Computed values

| compound | space group | system | method | theoretical energy gap [eV] |
|---|---|---|---|---|
| GeSi2N4 | Imma | +1.6% biaxial strain in the (001) plane | HSE06@PBE | 3.1 |
| HZO | Pc | - | PBE0@PBE | 6.5 |